When methanesulfonic acid adsorbed on pristine Cu(111) (0.88 nm² cell) is calculated with r2SCAN+rVV10, the shift in the slab cell's dipole moment caused by adsorption (positive end towards vacuum counted as positive) is 0.01 e Å, the adsorbate-induced work function shift is 0.00 eV, the ΔE_ZPE of adsorption is -0.02 eV and the harmonic adsorption entropy at 250 °C and 1 bar is -161 J/(mol K). We ran r2SCAN+rVV10 on H2 adsorbed on amorphous Ta2O5 with 4.7 OH per nm², carrying the product of MoCl5 → MoCl4* + Cl* (with one of the surface's O pulled off it and onto the Mo in the product's settled form) (1.27 nm² cell) (remark: one patch of a glass that a learned potential made; the precursor's own reaction is doubtful; the reference surface relaxed to a lower form; the slab has a lower form) and found that its shift in the slab cell's dipole moment caused by adsorption (positive end towards vacuum counted as positive) is 0.06 e Å, its ΔE_ZPE of adsorption is 0.05 eV and its harmonic adsorption entropy at 250 °C and 1 bar is -70 J/(mol K). When CF3COOH adsorbed on SiOCH, modeled as methylated amorphous SiO2 with 2.8 Si-CH3 and 1.4 OH per nm² (1.45 nm² cell) is calculated with r2SCAN+rVV10 (remark: one patch of a glass that a learned potential made; the slab may have a lower form), the shift in the slab cell's dipole moment caused by adsorption (positive end towards vacuum counted as positive) is -0.15 e Å, the ΔE_ZPE of adsorption is 0.04 eV and the harmonic adsorption entropy at 250 °C and 1 bar is -180 J/(mol K). We ran r2SCAN+rVV10 on bis(diethylamino)silane adsorbed on NH2/NH-terminated amorphous Si3N4 (4.3 NH2/nm², 4.3 NH/nm²) (2.33 nm² cell) (remark: one patch of a glass that a learned potential made; the slab has a lower form) and found that its shift in the slab cell's dipole moment caused by adsorption (positive end towards vacuum counted as positive) is -0.09 e Å, its ΔE_ZPE of adsorption is 0.04 eV and its harmonic adsorption entropy at 250 °C and 1 bar is -207 J/(mol K). When GeCl4 adsorbed on unpassivated, adsorbate-free p(2x2) Si0.5Ge0.5(100) with buckled surface dimers (1.22 nm² cell) is calculated with r2SCAN+rVV10 (remark: one random arrangement of the alloy), the shift in the slab cell's dipole moment caused by adsorption (positive end towards vacuum counted as positive) is 0.14 e Å, the ΔE_ZPE of adsorption is 0.01 eV and the harmonic adsorption entropy at 250 °C and 1 bar is -148 J/(mol K). We ran r2SCAN+rVV10 on 3-hexyne adsorbed on O-covered TiN(111) (1 ML O in the sites the next N layer would occupy), 1/3 of the O carrying H (0.93 nm² cell) and found that its shift in the slab cell's dipole moment caused by adsorption (positive end towards vacuum counted as positive) is 0.04 e Å, its adsorbate-induced work function shift is -0.07 eV, its ΔE_ZPE of adsorption is 0.03 eV and its harmonic adsorption entropy at 250 °C and 1 bar is -174 J/(mol K). When bis(cyclopentadienyl)dihydridomolybdenum adsorbed on clean C54-TiSi2(001) surface (1.57 nm² cell) is calculated with r2SCAN+rVV10 (remark: the adsorbed molecule has a nearly broken bond; the slab has a lower form), the shift in the slab cell's dipole moment caused by adsorption (positive end towards vacuum counted as positive) is 0.19 e Å, the adsorbate-induced work function shift is -0.25 eV, the ΔE_ZPE of adsorption is -0.06 eV and the harmonic adsorption entropy at 250 °C and 1 bar is -194 J/(mol K). When H2 adsorbed on a full inhibitor layer of bis(dimethylamino)dimethylsilane (bound by SiMe2(NMe2)2 + H* → SiC4H12N* + C2H7N; 1.4 per nm²) on Cu2O(100) model of the Cu native oxide, with 5.6 bridging OH sites per nm² (1.43 nm² cell) is calculated with r2SCAN+rVV10, the shift in the slab cell's dipole moment caused by adsorption (positive end towards vacuum counted as positive) is -0.03 e Å, the ΔE_ZPE of adsorption is 0.07 eV and the harmonic adsorption entropy at 250 °C and 1 bar is -81 J/(mol K).